r2SCAN+U gives RbCoS2O8 (space group #2) a largest spin magnetic moment in an atom-centered sphere of 3.05 μ_B.

r2SCAN shifted to the HSE06 gap gives V2BaSiO8 (space group #147) an energy at which direct absorption first reaches 1 per micrometre of 4.97 eV, a calculated absorption onset energy minus bandgap of 0.11 eV, an energy at which direct absorption first reaches 10 per micrometre of 5.07 eV, an absorption coefficient at 589 nm from direct transitions of 0.00 per μm and a theoretical maximum power conversion efficiency of a 0.5 μm thick solar cell from direct absorption of 0.0 %.

r2SCAN meta-GGA predicts that Y4BaSi5O17 (space group #11) has a density of states effective mass for electrons of 0.51 mₑ, a conduction band effective density of states N_c at 300 K of 9e+18 cm⁻³, an energy distance from the lowest conduction band to the next of 0.21 eV, a m_h of 14 mₑ, a density-of-states mass m_d* for holes of 12 mₑ and a VB effective density of states at 300 K of 1.1e+21 cm⁻³.

r2SCAN+rVV10 shifted to the HSE06 gap gives In5AgTe8 (space group #111) an ordinary-ray index of refraction at a wavelength of 589 nm of 3.39 and a refractive index for 589 nm light polarised parallel to the c-axis of 3.70.

r2SCAN+rVV10 gives C12H16Cu3N16O2 (space group C2/m) a K_0 of 36 GPa.

r2SCAN meta-GGA gives Al3MnTi4 (space group #123) an average net Bader charge per Ti atom of 0.90 e, an average net Bader charge per Mn atom of -1.27 e and an average net Bader charge per Al atom of -0.77 e.

r2SCAN meta-GGA predicts that Al2Pd3Mn (space group #123) has an average net Bader charge per Mn atom of 0.80 e, an average net Bader charge per Pd atom of -1.52 e and an average net Bader charge per Al atom of 1.87 e.

r2SCAN meta-GGA predicts that RuIn2K2O6 (space group #12) has a width of the fully spin-polarized energy window below the VBM of 0.69 eV and an absolute difference between majority- and minority-spin CBM energies of 1.51 eV.

r2SCAN+rVV10 shifted to the HSE06 gap predicts that TmGdCs2S4 (space group #164) (remark: 4f levels left out) has an energy at which direct absorption first reaches 1 per micrometre of 3.61 eV, a calculated absorption onset energy minus bandgap of 0.53 eV, an energy at which direct absorption first reaches 10 per micrometre of 3.75 eV, an absorption coefficient at 589 nm from direct transitions of 0.00 per μm and a theoretical maximum power conversion efficiency of a 0.5 μm thick solar cell from direct absorption of 1.4 %.

r2SCAN meta-GGA gives In3AuPd4Ba2 (space group #115) a 5p orbital population per Ba atom (occupied states) of 6.0, a centroid of the occupied Ba 5p PDOS (E_F = 0) of -13.65 eV, a 4d orbital population per Pd atom (occupied states) of 9.5, a centroid of the occupied Pd 4d PDOS (E_F = 0) of -2.80 eV, a 5d orbital population per Au atom (occupied states) of 9.8 and a centroid of the occupied Au 5d PDOS (E_F = 0) of -4.14 eV.

r2SCAN+rVV10 predicts that U2NaRb3Se6 (space group #12) has a density of electronic states at ε_F of 0.18 per eV per atom.

r2SCAN shifted to the HSE06 gap predicts that IrSnAlO6 (space group #163) has an ordinary-ray index of refraction at a wavelength of 589 nm of 0.14 and a refractive index for 589 nm light polarised parallel to the c-axis of 0.78.

r2SCAN meta-GGA gives YCu4Zn (space group F-43m) a reflectance at a wavelength of 450 nm of 53 %, a reflectance at a wavelength of 550 nm of 65 %, a reflectance at a wavelength of 633 nm of 69 % and a reflectance at a wavelength of 650 nm of 68 %.

r2SCAN meta-GGA gives AuY4Se2S (space group #10) an ε_1 at 633 nm of 0.79 and an Im(ε) at 633 nm of 8.1.

r2SCAN meta-GGA predicts that RhCoNb (space group #63) has an enthalpy of formation of -0.2 eV per atom.

r2SCAN+rVV10 predicts that C15H17N3O2S (space group #2) has an average net Bader charge per C atom of 0.12 e, an average net Bader charge per H atom of 0.10 e, an average net Bader charge per O atom of -0.51 e, an average net Bader charge per N atom of -0.78 e and an average net Bader charge per S atom of -0.06 e.